According to r²SCAN+rVV10, trigonal CaI$_2$(0001)/cubic Si(111) has a minimum distance across the interface d$_{min}$ of 3.76 angstrom.

According to r²SCAN+rVV10, orthorhombic TiGe$_2$(010)/c-BN(111)B has a minimum distance across the interface d$_{min}$ of 1.95 angstrom and an interface dipole of -0.233 eV.

At the r²SCAN+rVV10 level, orthorhombic TiSi(110)/cubic BaSnO$_3$(110) shows a minimum distance across the interface d$_{min}$ of 1.75 angstrom and an interface dipole of -0.211 eV.

At the r²SCAN+rVV10 level, Fm-3m TaC(100) on Cmce BaB2Se6(001) shows a minimum distance across the interface d$_{min}$ of 2.69 angstrom and an interface dipole of -0.263 eV.

According to r²SCAN+rVV10, Fm-3m Au(111) on Fm-3m SrS(100), fit 2 has a minimum distance across the interface d$_{min}$ of 2.77 angstrom and an interface dipole of 1.92 eV.

At the r²SCAN+rVV10 level, marcasite-type CuSe$_2$(101)/cubic NaCl(100) shows a minimum distance across the interface d$_{min}$ of 3.32 angstrom and an interface dipole of 0.105 eV.

At the r²SCAN+rVV10 level, fcc Pt(100)/zinc-blende ZnTe(100) shows a minimum distance across the interface d$_{min}$ of 2.48 angstrom and an interface dipole of -0.0625 eV.

According to r²SCAN+rVV10, tetragonal Zr$_3$Te(100)/rock-salt LiF(100) has a minimum distance across the interface d$_{min}$ of 2.35 angstrom and an interface dipole of 1.64 eV.

At the r²SCAN+rVV10 level, fcc Al(100)/4H SiC(10$\bar{1}$0) shows a minimum distance across the interface d$_{min}$ of 1.96 angstrom and an interface dipole of -0.367 eV.

According to r²SCAN+rVV10, trigonal Ti$_2$O(0001)/hexagonal Li$_3$P(0001), fit 3 has a minimum distance across the interface d$_{min}$ of 2.66 angstrom and an interface dipole of 2.68 eV.

At the r²SCAN+rVV10 level, fcc Au(100)/cubic CsPbBr$_3$(100) shows a minimum distance across the interface d$_{min}$ of 2.82 angstrom and an interface dipole of 0.486 eV.

At the r²SCAN+rVV10 level, Pm-3m NdCd(110) on R-3m Sb2Te3(0001) shows a minimum distance across the interface d$_{min}$ of 2.72 angstrom and an interface dipole of -0.783 eV.

According to r²SCAN+rVV10, Im-3m Cr(111) on P-3m1 MgO2H2(0001) has a minimum distance across the interface d$_{min}$ of 1.77 angstrom and an interface dipole of 3.02 eV.

According to r²SCAN+rVV10, orthorhombic Hf$_3$AlN(021)/rock-salt MgO(100) has a minimum distance across the interface d$_{min}$ of 2.22 angstrom and an interface dipole of 2.53 eV.

At the r²SCAN+rVV10 level, trigonal Ti$_6$O(0001)/zinc-blende AlSb(111)B shows a minimum distance across the interface d$_{min}$ of 2.75 angstrom and an interface dipole of -0.581 eV.

At the r²SCAN+rVV10 level, cubic NdSe(100)/cubic GaSb(110) shows a minimum distance across the interface d$_{min}$ of 3.15 angstrom and an interface dipole of -2.15 eV.

According to r²SCAN+rVV10, fcc Cu(111)/hexagonal BN(0001), fit 2 has a minimum distance across the interface d$_{min}$ of 3.22 angstrom and an interface dipole of 0.903 eV.

At the r²SCAN+rVV10 level, cubic CoSi$_2$(111)/hexagonal BN(0001) shows a minimum distance across the interface d$_{min}$ of 3.46 angstrom and an interface dipole of 0.487 eV.

According to r²SCAN+rVV10, orthorhombic ZrSi(010)/cubic CdSe(100) has a minimum distance across the interface d$_{min}$ of 2.48 angstrom and an interface dipole of -1.40 eV.

According to r²SCAN+rVV10, hexagonal Ti$_5$Si$_3$(10$\bar{1}$0)/cubic BeSe(110) has a minimum distance across the interface d$_{min}$ of 2.38 angstrom and an interface dipole of -0.411 eV.

At the r²SCAN+rVV10 level, Pmc21 AlGaN2(010) [wurtzite (10-10)] on 6H SiC(10-10) shows a minimum distance across the interface d$_{min}$ of 1.75 angstrom and an interface dipole of -1.28 eV.

At the r²SCAN+rVV10 level, orthorhombic Ni$_3$B(011)/cubic C(100), fit 2 shows a minimum distance across the interface d$_{min}$ of 1.62 angstrom and an interface dipole of -0.866 eV.

At the r²SCAN+rVV10 level, cubic RhSi(100)/cubic SrS(100) shows a minimum distance across the interface d$_{min}$ of 2.41 angstrom and an interface dipole of 1.65 eV.

According to r²SCAN+rVV10, cubic Ir(100)/tetragonal Sr$_3$Ti$_2$O$_7$(001) has a minimum distance across the interface d$_{min}$ of 2.19 angstrom and an interface dipole of 3.93 eV.